Simulation summary

At the PBEsol + Boltzmann transport with a constant relaxation time level, C4 Os1 Sc3 (space group C2/m) (r2SCAN-relaxed structure, b < c < a) (remark: the same calculation in r2SCAN missed its lab check on Hall coefficients for a constant mean free path; may not be converged; so anisotropic that a polycrystal's value can lie far from the mean) shows an ordinary weak-field Hall coefficient at 295 K (negative if electron-like) (averaged over directions) of 1.32 ×10⁻¹⁰ m³/C.